Computed values

MgTiN2 (space group R-3m) | derived from r²SCAN+rVV10, and from the RPA on the lowest face (on RPBE's orbitals, with r²SCAN+rVV10's relaxation) | RPA-based ideal brittle fracture toughness K_G: 1.036 MPa √m
Ba2ZrSe2S2 (space group No. 139) | derived from r²SCAN+rVV10, and from the RPA on the lowest face (on RPBE's orbitals, with r²SCAN+rVV10's relaxation) | RPA-based ideal brittle fracture toughness K_G: 0.253 MPa √m